First-principles data

compound, space group, system, method, result
NbW, Pm-3m, -, DFT-HSE06, electronic DOS in a window of about ±0.2 eV centered on the Fermi energy 0.609 states/eV per atom; avg. Fermi velocity vF 8.015 10⁵ m/s
Cd2MnI5Cl, Cm, -, r2SCAN+rVV10, volume 33.8 Å^3/atom
GaInAsSb, Pmm2, -, DFT-r2SCAN, volume 28.7 Å^3/atom
BaSrZn, P4/mmm, same cell size and shape as BaCaZn, DFT (LDA), electronic DOS in a window of about ±0.2 eV centered on the Fermi energy 0.863 states/eV per atom
ordered Mg0.25Zn0.75O, Cmmm, "ε_[100] = -1.2%, uniaxial", DFT-r2SCAN, volume 9.6 Å^3/atom
Al4GeSb2Te, I-42m, -, MS0, harmonic mean of the directional hole effective masses 0.237 m₀
Hf2TiTe6, P-3m1, -, BEEF-vdW, heat of formation -0.75 eV atom⁻¹
Mg3Be2CdTe6, Cm, -, DFT-PBEsol, heat of formation -0.55 eV atom⁻¹
Al3P2As, P3m1, -, DFT-PBEsol, harmonic mean of the directional hole effective masses 0.307 m₀; G_VRH 43.79 GPa; E_Hill 111.5 GPa; elastic tensor component C11 148.7 GPa; elastic tensor component C12 52.89 GPa
InB4N4P, R3m, -, DFT (LDA), electronic DOS in a window of about ±0.2 eV centered on the Fermi energy 0.119 states/eV per atom
NbHfTaC3, Imm2, -, DFT-HSE06, calculated electronic band gap 0.00 eV
InGaAlBAsN3, P1, -, DFT-PBEsol, G_VRH 74.91 GPa; E_Hill 193.0 GPa; largest normal-mode wavenumber at the simulation cell's Brillouin-zone center 820.2 1/cm; enthalpy of mixing ΔH_mix from the I-4 end members InGaAlBAs4 and InGaAlBN4 203.6 meV atom⁻¹; isotropic Poisson ratio (VRH) 0.288; aggregate compressional wave velocity VP 6.698 km/s
Ca2TiO4, I4/mmm, -, M06-SX, calculated electronic band gap 4.05 eV
double perovskite Ba2ScNbO6, Fm-3m, -, DFT-r2SCAN, calculated smallest direct gap 3.217 eV
SrSnS2, Cm, -, DFT-r2SCAN, volume 26.9 Å^3/atom
ordered HgS0.25Se0.75, Cm, -, SG4, volume 28.1 Å^3/atom
CsLi2F3, Immm, -, DFT-r2SCAN, heat of formation -3.01 eV atom⁻¹
IrAu3, I4/mmm, same cell size and shape as IrPt3, LDA+SOC, electronic DOS in a window of about ±0.2 eV centered on the Fermi energy 0.788 states/eV per atom; avg. Fermi velocity vF 2.886 10⁵ m/s
TaSi, Pnma, "ε_[001] = +1%, uniaxial", HSEsol+SOC, electronic DOS in a window of about ±0.2 eV centered on the Fermi energy 0.398 states/eV per atom; strain energy per atom 1.608 meV atom⁻¹; uniaxial stress (tension positive) 3.481 GPa
Gd3ZrO, P-4m2, "ε_[001] = -1.5%, uniaxial", MACE-MPA-0 (machine-learned potential), volume 23.2 Å^3/atom
Na6OSe2, P-3m1, -, DFT-r2SCAN, me* 0.25 m₀
LiC2S2, C2/m, -, AFQMC, cohesive energy (E_coh) 4.660 eV atom⁻¹
YZr3Al8, R3m, -, MACE-MPA-0 (machine-learned potential), lowest q = 0 optical phonon frequency ν_opt (minus sign if imaginary) 102.4 1/cm
Hg3Zn2STe4, Cm, -, Stillinger-Weber (force field), compression modulus 50 GPa